Calculated properties

compound & system & method & remark & BE(Hf 4f7/2) relative to E$_{vac}$ of the surface prior to adsorption (single-line experimental calibration) [eV] \\
\hline
bare m-HfO$_2$(001) surface & Hf atom (bonded to 4 Cl, and to 2 O of the surface) of intact adsorbed HfCl4, θ = 0.95 nm⁻² & r²SCAN ΔSCF on r²SCAN+rVV10 geometries & its lab check passed, but had no case like this; the surface is metastable, as it has a lower form; partly dissociated, with a bond stretched by over 18%; its calibration, in a metal, may not carry over; a bond of the surface opens; less sure for a transition metal in a compound & 22.41 \\